First-principles data

ordered ZnS0.5Se0.25Te0.25 (Ama2) by AK13 → me* 0.27 m0
SnIn4C2Se (P-6m2) by PET-MAD-S 1.6 (machine-learned potential) → formation energy per atom 0.50 eV/atom
NbNaSe2 (P-6m2) by HISS+SOC → K0 72 GPa
W13Ta3 (Amm2), +2% uniaxial deformation along [010] by EAM (force field) → mean atomic volume 16.3 A^3/atom
Al2GaN2As (P3m1), +0.75% (10-10) biaxial strain by HSE → calculated band gap Eg 0.00 eV
Y3PS2 (C2/m), C2/m-type ordering by GGA-PBEsol → calculated band gap Eg 0.00 eV
Mn2Zn5Sb (I4mm) by GGA-PBEsol (remark: not the ground state) → mean atomic volume 15.5 A^3/atom
C8H8BrNSe2 (P21) by r²SCAN+D3(BJ) → cell length a 4.002 Å, cell parameter along the b axis 9.776 Å, unit-cell edge length c 12.99 Å, mass per unit volume 2.327 g/cm^3, mean nearest-neighbor separation 1.252 Å, cell angle beta (conventional cell) 91.79 °
Sc2ZnSb4 (P-4m2) by GGA-PBEsol → formation energy per atom -0.52 eV/atom
ZrBi2CaO6 (R3) by GGA-PBEsol → me* 1.08 m0
Ti4Ru (R-3m) by BEEF-vdW → density of states within about 0.2 eV of the Fermi energy 1.087 states/eV per atom
Mo2RuNiSi2 (F-43m) by PET-OMat-S (machine-learned potential) → formation energy per atom -0.10 eV/atom
PtTbC2 (Amm2) by r²SCAN (remark: doubtful: the cells may be in different spin or electronic states, so their differences needn't come from the stated change) → density of states within about 0.2 eV of the Fermi energy 1.174 states/eV per atom, average electron speed at the Fermi level 1.038 10⁵ m/s, spin polarization near the Fermi level -84.79 %, maximum local spin moment 5.687 Bohr magnetons
V2TaSi6 (C222) by SCAN → density of states within about 0.2 eV of the Fermi energy 0.449 states/eV per atom
CrRb3Se4 (I-43m) by SevenNet-l3i5 (machine-learned potential) → formation energy per atom -0.84 eV/atom
SnIn2Au6Sb (P-6m2) by GGA-PBEsol → formation energy per atom -0.02 eV/atom
Ag3Pt4Rh (P3m1) by LDA → magnetic moment per atom 0.00 Bohr magnetons per atom
Ti2Nb3Ta2 (R-3m) by r²SCAN → formation energy per atom 0.06 eV/atom
Be5Fe (F-43m), -1.5% uniaxial strain along [001] by r²SCAN → magnetic moment per atom 0.31 Bohr magnetons per atom
ordered Mg0.5Cd0.25Hg0.25Te (I-4), +1.5% (001) biaxial strain by PET-OMat-S (machine-learned potential) → elastic strain energy 1.611 meV/atom, mean biaxial stress (tension positive) 0.486 GPa
MnPd4Cu (P-1) by MACE-MPA-0 (machine-learned potential) → formation energy per atom -0.18 eV/atom
ordered Pb2CdSe2.5Te0.5 (P-3m1) by r²SCAN → formation energy per atom -0.63 eV/atom
NiPt7 (Fm-3m), non-spin-polarized by BEEF-vdW (remark: doubtful: it includes the strain energy of another functional's geometry) → energy with respect to the ferromagnetically initialized state 96.86 meV per Ni atom
ordered RhIn0.25Al0.75 (P4/mmm), -1% (001) biaxial strain by r²SCAN → calculated band gap Eg 0.00 eV